Calculated properties

gas-phase dissociative electron attachment e⁻ + C2H3F → CHF=CH + H⁻, parent molecule: fluoroethylene
functional: B2GP-PLYP-D3(BJ)//ωB97X-D3(BJ)
remark: not checked against measurements
thermochemical threshold energy at 0 K: 4.34 eV

corundum (alumina), F-for-O substitution, [defect] = 1×10²⁰ cm⁻³, q = +1, ignoring scattering from mobile carriers
functional: HSE06 (partly with r2SCAN force constants) + T-matrix and Boltzmann transport
remark: the same calculation in r2SCAN missed its lab check on dopants that give free carriers; the defect's scattering is probably a little low
lattice thermal conductivity at 300 K (perpendicular to c): 34.4 W/(m K)
lattice thermal conductivity at 300 K (along c): 36.1 W/(m K)